Calculated properties

1. tetragonal CsKPdH$_{2}$ (#107), (110) face, thickness t = 6.0 Å: HSE06 E$_{vac}$ − E$_{CBM}$ 1.19 eV
2. tetragonal La$_{5}$CS$_{4}$ (#87), (110) face, thickness t = 6.4 Å: HSE06 calculated band gap 0.00 eV
3. hexagonal PtCu$_{3}$ (#194): HSE06 DOS within ~0.4 eV of E$_{F}$ 0.245 states/eV per atom
4. tetragonal MnAuAg (#107), (110) face, thickness t = 9.4 Å: HSE06 WF 4.33 eV
5. FeCo2 (P4/mmm), neutral Co vacancy (next to 8 Fe), 24-atom cell: r2SCAN DOS within ~0.4 eV of E$_{F}$ 0.669 states/eV per atom, spin polarization around the Fermi energy -60.19 %, total spin moment m$_{s}$ of the cell 51.28 Bohr magnetons, largest atomic spin magnetic moment 3.066 Bohr magnetons
6. trigonal TiWP$_{2}$ (#164), (11$\bar{2}$0) face, thickness t = 11.2 Å: HSE06 DOS within ~0.2 eV of E$_{F}$ 0.437 states/eV per atom
7. monoclinic Bi$_{3}$SbSe$_{3}$Te$_{3}$ (#8), Pb at the Bi position (site 2 of 3), site fraction 1/9: LDA (remark: doubtful) total spin moment m$_{s}$ of the cell 0.259 Bohr magnetons, largest atomic spin magnetic moment 0.023 Bohr magnetons
8. cubic NbCr$_{4}$Ga (#216), Si at the Ga position, site fraction 1/4: r2SCAN+rVV10 DOS within ~0.4 eV of E$_{F}$ 0.545 states/eV per atom
9. cubic HfRhPdSn (#216): r2SCAN DOS within ~0.2 eV of E$_{F}$ 0.539 states/eV per atom, avg. Fermi velocity v$_{F}$ 4.151 10⁵ m/s
10. Ba2La2CuAgO8 (Amm2): r2SCAN density 6.832 g/cm³, ⟨d$_{NN}$⟩ 2.147 Å, lattice parameter a 5.616 Å, lattice parameter b 5.635 Å, lattice parameter c 13.09 Å, Cu–neighbour distance averaged over the 6 closest atoms 2.034 Å
11. hexagonal GdCd$_{2}$ (#191), Lu at the Gd position, 25% Lu-doped: PBEsol DOS within ~0.4 eV of E$_{F}$ 1.135 states/eV per atom, spin polarization around the Fermi energy -37.12 %, total spin moment m$_{s}$ of the cell 22.38 Bohr magnetons, largest atomic spin magnetic moment 7.228 Bohr magnetons
12. tetragonal ZrTa$_{2}$Fe$_{3}$ (#123): SevenNet-l3i5 (machine-learned potential) elastic modulus C$_{44}$ 15.80 GPa, Poisson's ratio (Hill) 0.425, polycrystalline P-wave velocity 4.322 km s⁻¹, polycrystalline transverse sound velocity 1.561 km s⁻¹, θ$_{D}$ from the mean sound velocity 214.4 K
13. tetragonal Fe$_{4}$Ni$_{5}$ (#139), (100) face, thickness t = 7.5 Å: PBEsol magnetic moment 1.57 Bohr magnetons per atom
14. tetragonal SrCuGa$_{2}$Al (#119), (100) face, thickness t = 8.4 Å: PBEsol WF 3.78 eV
15. tetragonal SrCu$_{2}$B$_{2}$O$_{6}$ (#140): HSE06 (remark: not the ground state) calculated occupied-unoccupied gap 3.360 eV, largest atomic spin magnetic moment 0.708 Bohr magnetons
16. Nb2CuZn3 (P63/mmc), (10-10) surface, 13.0 Å film: r2SCAN+rVV10 E$_{surf}$ 2.23 J/m²
17. Pd3Au3InSb (Pm): r2SCAN formation enthalpy -0.25 eV atom⁻¹
18. orthorhombic Sc$_{2}$Pt$_{4}$SiGe (#38): HSE06 calculated band gap 0.00 eV
19. tetragonal YAlN$_{2}$ (#123): HLE16 CBM effective mass 0.12 m0
20. WCo5Pt6 (Cmmm), (010) surface, 5.7 Å film: r2SCAN DOS within ~0.2 eV of E$_{F}$ 0.754 states/eV per atom, spin polarization around the Fermi energy -48.75 %, largest atomic spin magnetic moment 2.157 Bohr magnetons
21. cubic In$_{3}$Sn (#221), neutral In monovacancy, in the indium-rich limit, using a cell of 32 atoms: PET-MAD-S 1.6 (machine-learned potential) defect formation energy 0.16 eV
22. orthorhombic La$_{2}$Pd$_{3}$IrSn$_{4}$ (#21), Ni at the Pd position (4-fold site), site fraction 1/9: HSE06 DOS within ~0.4 eV of E$_{F}$ 0.436 states/eV per atom
23. monoclinic In$_{5}$GaP$_{2}$Sb$_{4}$ (#8), neutral Cu interstitial defect, 24-atom cell, chemical potentials of the pure elements: HSE06 (remark: doubtful: it includes the strain energy of another functional's geometry) defect formation energy 1.37 eV
24. Sc5Ru4In (P4/mmm), (101) surface, 6.3 Å film: HSE06 WF 3.54 eV